formula; symmetry; case; theory; remark; formation energy E_f [eV]
MnSbTe; -; neutral Te-on-Sb antisite in a sheet, 36-atom cell, from the pure elements; DFT (r2SCAN); -; -0.89
HfTiGe2O8; Imm2; neutral H at an interstitial site, 24-site supercell, all Δμ = 0 relative to the elemental phases; MACE-MPA-0 (machine-learned potential); -; -0.45
LaRu; P63/mmc; neutral O at an interstitial site, 32-site supercell, all Δμ = 0 relative to the elemental phases; DFT (r2SCAN); doubtful; -3.84
YScAgIn; F-43m; neutral In-on-Ag antisite, 32-atom cell, from the pure elements; optB88-vdW; doubtful: it includes the strain energy of another functional's geometry; -0.12
Na3PoF; Pm-3m; neutral vacant Na site, 40-site supercell, all Δμ = 0 relative to the elemental phases; optB86b-vdW; doubtful: it includes the strain energy of another functional's geometry; 2.11
Ta2RuNiSi2; R3m; neutral Si-on-Ni antisite defect, 24-site supercell, all Δμ = 0 relative to the elemental phases; SevenNet-0 (machine-learned potential); -; 1.31
CoSi4; P3121; neutral Si vacancy (site 2 of 3), 30-atom cell, Si-rich; hybrid DFT (HSE06); doubtful: it includes the strain energy of another functional's geometry; 1.92
Pb2Bi2S3Po2; P-3m1; neutral Pb-on-S antisite defect (next to 3 Bi and 3 Pb), 36-site supercell, all Δμ = 0 relative to the elemental phases; rVV10; doubtful; 2.94
Tl2ZnI4; P21; neutral vacant Zn site, 28-site supercell, all Δμ = 0 relative to the elemental phases; r²SCAN+rVV10+SOC; doubtful: it includes the strain energy of another functional's geometry; 3.16
Ba2Au3Sn4Bi; P-4m2; neutral interstitial Ba, 30-site supercell, all Δμ = 0 relative to the elemental phases; PET-OMAD-S (machine-learned potential); -; 0.92
InAl4PAs4; Imm2; neutral H interstitial, 50-atom cell, from the pure elements; MACE-MPA-0 (machine-learned potential); -; 1.08
Nb2MoVS8; Pmm2; neutral Mo-on-Nb antisite (site 1 of 2), 24-atom cell, from the pure elements; HSE06+D3(BJ); doubtful: it includes the strain energy of another functional's geometry; 0.75